1. ZrNiLi2O4 (C2/m): r²SCAN maximum local spin moment 1.608 Bohr magnetons
2. FeAlP2S6, isolated sheet, uniaxial ε = -2.4% along the shortest lattice translation: GGA-PBEsol maximum local spin moment 2.639 Bohr magnetons, strain-induced change in total energy 4.473 meV atom⁻¹, uniaxial stress (tension positive) -1.954 N/m
3. MnPt2O4 (Fd-3m): r²SCAN maximum local spin moment 4.380 Bohr magnetons
4. rhombohedral BiFeO3 (R3c): r²SCAN maximum local spin moment 3.956 Bohr magnetons; vs measured: ordered moment 3.8 μB (for Fe, approximate)
5. spinel Cr2ZnO4, -1.2% equibiaxial strain in (001): LDA+U (remark: not the ground state) maximum local spin moment 2.921 Bohr magnetons
6. Ni2Y2Lu (Pnnm): GGA-PBE maximum local spin moment 0.000 Bohr magnetons
7. Al12FeMn (Amm2): GGA-PBE maximum local spin moment 0.000 Bohr magnetons
8. CuZn5O6 (P3m1): vdW-DF-C09 maximum local spin moment 0.000 Bohr magnetons